crystal; system; method; remark; reaction energy of Ga-for-Sc substitution by GaH3 gas, with 3/2 H2(g) and solid Sc as by-products [eV]
one Ga atom replacing one Sc atom 4.8 Å under the Sc-terminated (010) face of ScSi; c shortest, b longest axis (c < a < b); rev-vdW-DF2; "this method missed its lab check on pure metals; run without spin, though it may be magnetic"; 1.36